[HSE06 on r2SCAN geometries] molybdenum-doped Ga₂O₃ in the α (R-3c) phase (Mo on 3.12% of Ga sites, 1.3×10²¹ Mo atoms per cm³), neutral dopants in a periodic supercell, undoped r2SCAN lattice parameters, without SOC (remark: not checked against measurements): band velocity relative to the undoped band's (corrected for the array's band folding, conduction band, at the level that one electron per dopant would reach) = 0.98, spectral weight kept by the unfolded band (conduction band, at the level that one electron per dopant would reach) = 97 %, share of the band on Mo (conduction band, at the level that one electron per dopant would reach) = 0.9 %, share of the band on the replaced atom before doping (conduction band, at the level that one electron per dopant would reach) = 1.6 %
[PBE0-D3(BJ)/SMD//B3LYP-D4] the aqueous cleavage of the Si-N bond of Si(OH)3-NH2 (a cluster model of silicon nitride) by F⁻, 6 further explicit waters, etchant at 1 mol/L, associative path (remark: this method missed its lab check; the change with temperature is unreliable; ωB97M-V's Si-N barriers are far below those from measured etch rates): log10 of the Eyring rate per bond in s⁻¹ (80 °C, 1 mol/L of etchant) = 5.7
[HISS] V_O near the a-HfO₂/a-Al₂O₃ interface, in the amorphous HfO₂, 1.9 Å away from interface 1 (remark: one site in one model; shallow levels aren't counted; the defect moves or rebonds away from this site; a lower structure may be missing): stable charge with the Fermi level at the VBM of amorphous HfO2 = 2 e, stable charge with the Fermi level at the CBM of amorphous HfO2 = -2 e
[r2SCAN+rVV10 on rescaled r2SCAN geometries] trimolybdenum silicide (Mo₃Si) [Pm-3n], Br at a vacancy trap on the Si sublattice, Br coordination: 12 Mo, incl. E_f(V_Si) vs. elemental Si, Br source: HBr, H₂ released (remark: not checked against measurements): solution energy (without zero-point energy) = 5.96 eV, solution energy (with zero-point energy from r2SCAN) = 5.95 eV
[HSE06 hybrid DFT] MgZn3Se4 [P-43m], I on Se's site, an ordered alloy, with the pure elements as reservoirs (remark: not checked against measurements): formation energy with Fermi level in mid gap = 0.72 eV, most stable charge with Fermi level in mid gap = 1 e, formation energy with Fermi level at valence band top (charge +1) = -0.60 eV
[harmonic transition-state theory on optB88-vdW//rev-vdW-DF2] reaction AlH(CH3)2* → Al(CH3)2* + H* on Al-terminated γ-TiAl(110) precovered with 17.5 F per nm², supercell area of 1.37 nm² (remark: the same calculation in rev-vdW-DF2 missed its lab check on clean surfaces' barriers; the surface itself rearranges; the layer has a lower arrangement that the search missed; the barrier may be too high, as the path starts above the reactants' lowest state; the layer rearranges into a higher form than its reference, and a lower one may exist; the search may have missed a lower arrangement of the layer; may include a further rebuilding of the surface): log10 of the backward rate constant in s⁻¹ (300 °C, per site at unit coverages) = -3.4
[r2SCAN meta-GGA] a-InGaZnO (In:Ga:Zn = 3:1:1), H atom (of a hydroxyl; nearest O at 1.031 and 1.44 Å; its O has Zn at 2.01 Å (which has 4 O), Zn at 2.13 Å (4 O), In at 2.28 Å (5 O)) at interstitial H (charge -1; as a hydroxyl; nearest metals Zn at 2.3 Å, In at 2.5 Å, Zn at 2.5 Å, In at 2.7 Å and In at 3.0 Å) (remark: such values missed their lab check, which had only other elements; a learned potential made the glass; metals trap two of the electrons, and in HSE06 such forms are almost never as stable as charge +1): quadrupole coupling C_Q of ²H = 0.134 MHz, field-gradient asymmetry η = 0.12
[DFT (PBEsol)] (101) surface of α-cristobalite SiO₂ with 4.9 Q³ silanols/nm², band of the O-H stretch of weakly hydrogen-bonded OH bonded to Si (the lower in wavenumber of 2 such; one mode per cell) at the reacting site before the step O-Hf(C5H5)2Cl* + H2O → O-Hf(C5H5)2(OH)* + HCl (earlier: HfCp2Cl2 binds at O-H and loses Cl as HCl), 1.6 nm² surface cell (remark: such values missed their lab check in r2SCAN+rVV10): harmonic wavenumber = 3501 cm-1
[ωB97M-V/SMD//B3LYP-D4 with no outer waters and a literature proton hydration energy] the aqueous half-reaction [WO2F(OH)(H2O)2] + e⁻ ⇌ [WOF(OH)3]⁻ + H2O (remark: this method missed its lab check; the method's mean absolute error on like measurements is 0.49 V): standard reduction potential vs SHE = -0.42 V
[r2SCAN with HSE06 band edges] luzonite Ga₃AlAs₄ [P-43m], Ta_Ga defect, ordered alloy, chemical potentials referenced to the elemental phases (remark: not checked against measurements): formation energy with Fermi level in mid gap = 2.32 eV, most stable charge with Fermi level in mid gap = 0.00 e
[LAK on r2SCAN geometries] In-Ga-O in the amorphous phase (In:Ga at. ratio 1:1), O atom (bonded to 3 In and 1 Ga; 2.42 Å from the defect) at an O vacancy (charge 0; the missing O was bonded to 1 In and 2 Ga; nearest metals In at 1.5 Å, Ga at 1.8 Å, Ga at 2.5 Å, Ga at 3.0 Å and Ga at 3.6 Å) (remark: such values missed their lab check; a learned potential made the glass): quadrupole coupling C_Q of ¹⁷O = 1.78 MHz
[TASK on r2SCAN geometries] Be-doped 3C-SiC (F-43m, 7.6×10²⁰ cm⁻³, 1.56% of Si sites substituted), regular array of uncharged dopant atoms, r2SCAN-optimized cell of the undoped host, site point group 3m, spin-orbit effects omitted (remark: not checked against measurements; another form is close in energy, and other methods may prefer it; its carriers are neither clearly free nor bound; the valence band edge is ill-defined): computed mean energy of the lowest minority-spin impurity band in the gap (above the valence band edge) = 0.06 eV, computed bottom of the lowest minority-spin impurity band in the gap (above the valence band edge) = -0.05 eV, computed top of the lowest minority-spin impurity band in the gap (above the valence band edge) = 0.17 eV, filling of the lowest minority-spin impurity band in the gap = 49 %, share on Be of the lowest minority-spin impurity band in the gap = 5 %, share on Be's neighbors of the lowest minority-spin impurity band in the gap = 22 %
[r2SCAN on HSE06 geometries] alpha-aluminum(III) oxide [R-3c], Os_Al defect, charge +1, spin 1, about C1 symmetry, nucleus: O with 3 Al at 1.85 to 2.00 Å and 1 Os at 1.99 Å, 1.99 Å from the atom with the most spin (remark: not fully relaxed): net spin on the atom (in its Voronoi cell) = 0.066 electrons
[RPBE on r2SCAN geometries] titanium monosilicide (TiSi) [Pnma], Ga solute, rich limits from the elemental reference phases or the onset of spontaneous vacancy formation, neglecting secondary compound phases (remark: not checked against measurements): equilibrium activation energy of diffusion as an interstitial, from its most stable site (Ti-rich) = 6.76 eV, equilibrium activation energy of diffusion as an interstitial, from its most stable site (Si-rich) = 5.28 eV
[HSE06 on r2SCAN geometries] a-InGaZnO (In:Ga:Zn = 3:2:1), Zn atom (neighbours O at 1.95, 1.96 and 1.97 Å; H at 1.85 Å; nearest metal Zn at 3.09 Å; 1.85 Å from the defect) at an O vacancy holding one H (charge +1; as H on metal; the missing O was bonded to 1 In, 1 Ga and 2 Zn; nearest metals In at 2.0 Å, Zn at 2.1 Å, Zn at 2.3 Å, Ga at 2.5 Å and In at 3.6 Å) (remark: such values missed their lab check; a learned potential made the glass; includes a lasting rearrangement of the glass; the sign means little, as η is near 1): quadrupole coupling C_Q of ⁶⁷Zn = 24.9 MHz, field-gradient asymmetry η = 0.94
[RPBE//r2SCAN+rVV10] InF3(01-12), reaction In(N2H4)2* + 3 F* → In vacancy + InF3(N2H4)2(g) at a top In atom (originally bonded to 6 F), 1.17 nm² cell (remark: not checked against measurements; a state may be metastable): desorption energy of the etch product = 2.17 eV
[r2SCAN on HSE06 geometries] wurtzite ZnO [P63mc], Cu on Zn's site next to Na on Zn's site, charge -1, spin 1/2, about Cs symmetry, nucleus: Na with 4 O at 2.18 to 2.22 Å, part of the defect, 3.11 Å from the atom with the most spin (remark: the isotropic part lacks core polarization): isotropic ²³Na hyperfine coupling a = -0.52 MHz, axial ²³Na hyperfine coupling b (A∥ = a + 2b) = 0.63 MHz
[r2SCAN ΔSCF] In-Ga-O in the amorphous phase (In:Ga at. ratio 1:5), Ga atom (neighbours O at 1.85, 1.86, 1.89, 1.91 and 2.05 Å; nearest metal Ga at 2.79 Å; 2.59 Å from the defect) at interstitial H (charge +1; as a hydroxyl; nearest metals Ga at 2.3 Å, Ga at 2.6 Å, Ga at 2.8 Å, Ga at 2.8 Å and Ga at 2.8 Å) (remark: not checked against measurements; a learned potential made the glass; without the cell's charged background, about 0.2 eV higher per unit of positive charge): core-level Ga 2p binding-energy shift (relative to its element's mean in the defect-free film) = 0.31 eV
[rev-vdW-DF2//r2SCAN+rVV10] clean (001) facet of m-WO₃, etch step *OH + *OH → *O + H2O(g) (H2O forming from OH and a neighbouring OH; once the site has reacted with 2 HBr), 1.08 nm² supercell (remark: not checked against measurements; the initial surface may have a lower form): activation barrier = 0.88 eV, reverse barrier (from the adsorbed products) = 1.08 eV
[DFT (PBEsol)] Ge(100)-(2×1) with coadsorbed OH and H (one pair per dimer, all OH along one edge of the dimer row), band of the rock of CH3 bonded to N (mixed with the antisymmetric N-C stretch of CH3 bonded to N; the 3rd highest in wavenumber of 3 such; 6 modes per cell) at the reacting site after the step O-H* + Hf(NMe2)4 → O-Hf(NMe2)3* + HNMe2, 1.3 nm² surface cell (remark: not checked against measurements; another conformer than in r2SCAN+rVV10; the product may have lower forms): infrared intensity (per cell, field normal to the surface) = 5.2 km/mol
[PBE0-D3(BJ)//ωB97X-D3(BJ)] gas-phase protolysis Mo((CH3)3CN)2(N(CH3)2)2 + N2H4 → Mo((CH3)3CN)2(N(CH3)2)(NH2NH) + HN(CH3)2 (remark: the same calculation in ωB97M-V missed its lab check on transition metals' reaction enthalpies): reaction enthalpy at 298 K = 3.0 kJ/mol
[HSE06 on r2SCAN geometries] amorphous Ga2O3, O atom (bonded to 3 Ga; 3.01 Å from the defect) at interstitial H (charge -1; as H on metal; nearest metals Ga at 1.6 Å, Ga at 2.8 Å, Ga at 2.9 Å, Ga at 3.0 Å and Ga at 3.2 Å) (remark: such values missed their lab check; a learned potential made the glass; usually not the lowest form at this charge): quadrupole coupling C_Q of ¹⁷O = 4.85 MHz
[r2SCAN meta-GGA] Sn interstitial in hydrogenated amorphous silicon carbonitride (a-SiCN:H, 21 at.% H), average of the lowest-energy sites of the cells (remark: not checked against measurements; the glass is a bond-switching model; the guest binds to a flaw of the glass in some cells): transition level above valence band (+2/0) = 1.03 eV
[HSE06 hybrid DFT] elemental silicon (Si), Hᵢ–Ag_Si complex, charge-state-specific ground-state geometry (remark: the spin is unsure; it may have changed its form): transition level above the valence band top at -2% biaxial strain in the (001) plane in the most favourable orientation (+1/0) = 0.254 eV, transition level above the valence band top at +2% biaxial strain in the (001) plane in the most favourable orientation (+1/0) = 0.173 eV
[DD-PBE0 on HSE06 geometries] bixbyite diindium trioxide [Ia-3], Os_In defect, charge +1, spin 1, on the In site with 6 O at a mean 2.18 Å, about Ci symmetry, nucleus: Os with 6 O at 1.99 to 2.05 Å, part of the defect and with the most spin (remark: transition-metal guests' couplings missed their lab check; the orbital term is left out, and may be large; the isotropic part lacks core polarization): axial ¹⁸⁹Os hyperfine coupling b (A∥ = a + 2b) = 40.2 MHz
[DFT (PBEsol)] antipolar orthorhombic Pbca Hf₀.₅Zr₀.₅O₂ with a strontium cation fraction of 3.12% and a compensating oxygen-vacancy concentration of 1.56% of O sites, +2% biaxial strain relative to the polar phase's (111) plane, lowest-energy orientation for this phase, one Zr₁₆Hf₁₅SrO₆₃ SQS cell (remark: not checked against measurements): shortest edge of the pseudocubic cell = 5.075 Å, middle edge of the pseudocubic cell = 5.121 Å, longest edge of the pseudocubic cell = 5.292 Å
[HSE06 on r2SCAN geometries] In-Zn-O in the amorphous phase (In:Zn at. ratio 1:2), O atom (bonded to 3 Zn at 1.87 to 1.91 Å), non-defective cell, melt-quench realization 6 (remark: such values missed their lab check; a learned potential made the glass): quadrupole coupling C_Q of ¹⁷O = 5.03 MHz
[PBEsol on HSE06 geometries] monoclinic zirconium(IV) oxide, Ta_Zr–N_O complex, charge +1, spin 1/2, on the O site with 3 Zr at a mean 2.09 Å, about C1 symmetry, nucleus: N with 1 Ta at 2.03 Å and 2 Zr at 2.18 to 2.25 Å, part of the defect and with the most spin (remark: this charge is never the stable one): isotropic ¹⁴N hyperfine coupling a = 14.2 MHz, axial ¹⁴N hyperfine coupling b (A∥ = a + 2b) = 31.8 MHz, quadrupole coupling eQVzz/h of ¹⁴N = 5.71 MHz, net spin on the atom (in its Voronoi cell) = 0.740 electrons
[r2SCAN+rVV10] a free-standing (110) film of 4 cation layers cut from rutile (P42/mnm) GeO2, 2×1 cell, with 4 HF taken up on each face per 36 Å² cell (remark: not checked against measurements): mean Bader charge of OH bound to 2 cations (at the surface) = -0.59 e
[r2SCAN with HSE06 band edges] Zn4SeS3 [P-43m], interstitial Pt, an ordered alloy, in the growth that favours it most, with chemical potentials relative to the elements of -0.2 eV for Pt (remark: a lower state may be missing; an unsure finite-size correction; not checked against measurements): formation energy with Fermi level at valence band top (charge +3) = 1.69 eV
[r2SCAN meta-GGA] niobium subnitride (Nb₂N) [P-31m], Zn_Nb defect: Bader charge of Zn = 0.22 e, magnetic moment of Zn = 0 μB, relaxation volume = -0.9 Å³, shortest Zn-N distance = 2.28 Å, shortest Zn-Nb distance = 2.87 Å
[PBE0-D3(BJ)//ωB97X-D3(BJ)] gas-phase dissociative electron attachment e⁻ + Ti(OMe)4(AsH3) → Ti(OMe)3(AsH3)⁻ + OCH3 (remark: not checked against measurements; a ground state's spin is unsure): thermochemical threshold energy at 0 K = 3.81 eV